| Crystal | Symmetry | System | Theory | Result |
|---|---|---|---|---|
| CdCa2O3 (110) surface | I4/mmm | - | r2SCAN+rVV10 | surface energy 0.93 J/m^2 |
| BaSrAu2As2 | Pnnm | (110) surface | r2SCAN+rVV10 | surface energy 0.83 J/m^2 |
| AlScP2 | Pnma | - | r2SCAN+rVV10 | magnetization M 0.00 μB/atom |
| Hf2Zr2Mn6InGa | P2 | - | r2SCAN meta-GGA | incompressibility 96 GPa |